First-principles data

We ran r2SCAN on Sc3S2 (0001) (space group R-3c) (film thickness 11.7 Å) and found that its vacuum work function is 4.06 eV.

When a (110)-oriented film of RuPtP (t ≈ 8 Å, outermost Pt atoms replaced with Ni) is calculated with PBEsol, the vacuum work function is 4.74 eV.

We ran r2SCAN+rVV10 on HfNb3CN2 (010) (space group Imm2) (film thickness 11.1 Å) and found that its vacuum work function is 3.31 eV.

We ran r2SCAN on TaNb2WC4 (11-20) (space group R3m) (film thickness 7.8 Å) and found that its vacuum work function is 4.00 eV.

We ran r2SCAN on V3Ru5 (100) (space group Pbam) (film thickness 5.2 Å) and found that its vacuum work function is 4.33 eV.

When the (10-10) surface of Mg3ZnAl3Ge2 (space group P-62m) (5.8 Å film) is calculated with vdW-DF-cx, the vacuum work function is 4.26 eV.

When L12-ordered Fe3Pt (311) (film thickness 6.6 Å) is calculated with r2SCAN+rVV10, the vacuum work function is 4.45 eV.

We ran r2SCAN on the (11-20) surface of SrMgCu2Ga2 (space group P-3m1) (8.5 Å film) and found that its vacuum work function is 3.66 eV.

When WRhPt (110) (space group I4mm) (film thickness 5.8 Å) is calculated with vdW-DF2, the vacuum work function is 5.33 eV.

When La3Au4Sn2 (010) (space group C2/m) (film thickness 4.7 Å) is calculated with PBEsol (remark: doubtful: this method may have relaxed the cell to another structure than the given one), the vacuum work function is 3.78 eV.

When SrCuGe (100) (space group I41md) (film thickness 8.6 Å) is calculated with SG4, the vacuum work function is 3.01 eV.

We ran r2SCAN on Co5Pt4 (110) (space group I4/mmm) (film thickness 11.1 Å) and found that its vacuum work function is 5.03 eV.

We ran r2SCAN on ZrTa2Ir2Ga2 (10-11) (space group R-3m) (film thickness 11.1 Å) and found that its vacuum work function is 4.63 eV.

We ran PBEsol on the (110) surface of Nb2VAu (space group P4/mmm) (11.4 Å film) and found that its vacuum work function is 4.51 eV.

We ran PBEsol on TiMnGaC (10-10) (space group P63mc) (film thickness 5.1 Å) and found that its vacuum work function is 4.33 eV.

We ran PBEsol on Ag9Cu (110) (space group P4/m) (film thickness 9.0 Å) (remark: doubtful: the cell, or its vacuum, may be too small for this result) and found that its vacuum work function is 4.36 eV.